First-principles data

* delafossite AgInO2 (R-3m), -2% biaxial strain in the (11-20) plane: GAM (remark: doubtful) orientationally averaged effective hole mass (harmonic average) 1.590 m_e
* C4H7I2NS2 (Cc): rVV10 (remark: doubtful) orientationally averaged effective hole mass (harmonic average) 3.806 m_e
* CdPb5Se3S3 (P4/mmm): rev-vdW-DF2 (remark: doubtful: the gap is so narrow that the bands may be inverted) orientationally averaged effective hole mass (harmonic average) 0.124 m_e
* As2S2Se (R-3m), +1.5% isotropic strain within the (0001) plane: rev-vdW-DF2 (remark: doubtful) orientationally averaged effective hole mass (harmonic average) 0.382 m_e
* Mg3TeSe2 (Immm), -1% isotropic strain within the (010) plane: GLLB-SC orientationally averaged effective hole mass (harmonic average) 0.493 m_e
* CdAu2SiSe4 (Pmn21): r²SCAN (remark: doubtful) orientationally averaged effective hole mass (harmonic average) 0.659 m_e
* RhAuRb2F6 (Fm-3m): PBEsol (remark: doubtful) orientationally averaged effective hole mass (harmonic average) 4.355 m_e
* Cu4I3Cl (P-43m), -1.5% isotropic strain within the (001) plane: GLLB-SC orientationally averaged effective hole mass (harmonic average) 0.503 m_e
* C22H18B2 (P21/c), at 8 GPa: vdW-DF2 (remark: doubtful) orientationally averaged effective hole mass (harmonic average) 2.162 m_e
* SiGe5N8 (Pm), +1.8% shear, axes [001] and [010]: LDA (remark: doubtful) orientationally averaged effective hole mass (harmonic average) 6.264 m_e
* Pb4SSe2Te (C2/m), -1.5% isotropic strain within the (001) plane: r²SCAN orientationally averaged effective hole mass (harmonic average) 0.134 m_e, strain energy 4.193 meV per atom, mean biaxial stress (tension positive) -1.487 GPa
* Ti4N2O5 (I4cm): WC orientationally averaged effective hole mass (harmonic average) 0.713 m_e
* TiCu2BaS4 (I222), at 1.5 GPa: SCAN orientationally averaged effective hole mass (harmonic average) 0.488 m_e
* AlCaCl5 (C2/c): r²SCAN (remark: doubtful) orientationally averaged effective hole mass (harmonic average) 2.062 m_e
* YBi2S4Cl (C2/m): LAK orientationally averaged effective hole mass (harmonic average) 0.903 m_e
* C22H12Se2 (P1): LDA orientationally averaged effective hole mass (harmonic average) 1.538 m_e
* Cd2BeSe2Te (P3m1): PBEsol+SOC orientationally averaged effective hole mass (harmonic average) 0.190 m_e
* Pb2TiSrO6 (F-43m): r²SCAN (remark: doubtful) orientationally averaged effective hole mass (harmonic average) 1.384 m_e
* rhombohedral perovskite NbKO3, +2.25% shear, axes [11-20] and [1-100]: r²SCAN (remark: doubtful) orientationally averaged effective hole mass (harmonic average) 1.550 m_e
* CHN5O3 (Cc), uniaxially strained by -2.4% along [001]: r2SCAN+D3(BJ) (remark: doubtful) orientationally averaged effective hole mass (harmonic average) 3.988 m_e
* TiZrSr2O6 (P4/mmm), at the lattice parameters of Ca2ZrTiO6: r²SCAN (remark: doubtful) orientationally averaged effective hole mass (harmonic average) 1.248 m_e
* Ga4In3P6As (R3m): r²SCAN orientationally averaged effective hole mass (harmonic average) 0.209 m_e
* IrKTe2 (R-3m): r²SCAN (remark: doubtful: two programs disagree under PBEsol) orientationally averaged effective hole mass (harmonic average) 1.238 m_e
* C6H3I2NO3 (P-1): rVV10 orientationally averaged effective hole mass (harmonic average) 1.221 m_e